An ordered monolayer of the alkyne C8H6 (R-C≡CH → RCC* + ½ H2, R = phenyl) on Ru(0001) (clean surface) (grafting density 3.17 molecules/nm², 1 per simulation cell) was studied in rev-vdW-DF2 (remark: this kind of calculation missed its lab check; such tilts were far too large), where its tilt of the tails from the surface normal equals 38 degrees. Within PBE0-D3(BJ), the gas-phase reaction SiH3(OtBu) → SiH3 + OtBu (remark: not checked against measurements) is found to have a bond dissociation enthalpy at 298 K of 436.1 kJ/mol and a reaction entropy at 298 K and 1 bar of 163 J/(mol K).